Simulation summary

[HSE06] Sn2GeSTe2 (space group P3m1, no. 156), pressure: 4 GPa: computed bandgap = 0.28 eV
[r2SCAN+D3(BJ)] TiSe3 (space group P2_1/m, no. 11): computed bandgap = 0.18 eV
[HSE06] Ir2NiGa (space group P4/mmm) (remark: without LO-TO splitting): maximum zone-center phonon frequency (no LO-TO splitting) = 262 cm⁻¹
[r²SCAN] Al2LaB2 (space group P-3m1, no. 164): formation energy per atom = -0.20 eV/atom
[WC] PtKO6I (space group P312, no. 149): atomic volume = 15.9 Å³ per atom
[HISS] SrAuZn2Ge (space group I4mm): electronic DOS in a window of about ±0.2 eV centered on the Fermi energy = 0.256 states/eV per atom
[HSE12s+SOC] CuHfSc2 (space group P4/mmm, no. 123): B0 = 81 GPa
[HSE06] LiNbO3-type SnZnO3: computed minimum direct band gap = 3.200 eV [observed: band gap 3.4 eV]
[vdW-DF-cx] GaInSe2 (space group R3m): electronic DOS in a window of about ±0.2 eV centered on the Fermi energy = 0.090 states/eV per atom
[PET-OMat-S (machine-learned potential)] Ba2SeS2 (space group C2/m, no. 12): θD from the mean sound velocity = 198.1 K
[r²SCAN] MgRa2F6 (space group I4/mmm, no. 139): formation energy per atom = -4.01 eV/atom
[HSE06] ordered Al0.5Ga1.5SSe2 (space group Cm, no. 8): formation energy per atom = -0.79 eV/atom